| Compound | Space group | Case | Method | Result |
|---|---|---|---|---|
| orthorhombic Na2InGaH4 | Amm2 | - | HISS | theoretical energy gap 1.71 eV |
| trigonal AgTlGeF6 | P312 | -4.5% biaxial strain parallel to (0001) | DD-r2SCANH | theoretical energy gap 7.67 eV |
| cubic TaTiMn4 | F-43m | - | PET-OMat-S (machine-learned potential) | polycrystalline longitudinal elastic wave velocity v_l 5.210 km/s; speed of sound (shear waves, polycrystal) 2.405 km/s; elastic Debye temperature θ_D 344.1 K |
| cubic TaPtCu4 | F-43m | - | GGA-PBEsol | mean atomic volume 12.6 A^3/atom |
| orthorhombic Mg6ZnSn | Amm2 | - | HSE06 hybrid DFT | mean atomic volume 21.8 A^3/atom |
| orthorhombic Ag4Al3 | Immm | +2% biaxial (001) strain at constant perpendicular cell length | BEEF-vdW | electronic density of states near the Fermi level (within about 0.2 eV) 0.297 states/eV per atom; total energy per atom referenced to zero strain 7.423 meV atom⁻¹; half-trace of the in-plane stress tensor (compression negative) 3.298 GPa |
| tetragonal Li2Be2PSb | P4mm | - | r2SCAN meta-GGA | formation energy per atom -0.43 eV atom⁻¹ |
| cubic Hf3Sn | Pm-3m | - | GGA-PBEsol | electron-phonon coupling parameter 0.559; mean free path of electrons at room temperature 4.130 nm |